In the lab, PbS (halite, Fm-3m) shows a hole mass of 0.1 m_e (density-of-states). DFT (LDA) predicts that PbS (lead sulfide) (P63/mmc, hexagonal) has a directional harmonic mean hole mass ⟨1/m_h*⟩⁻¹ of 0.203 m₀.
DFT-PBEsol gives L21 ScNi2In a calculated band-gap energy of 0.00 eV.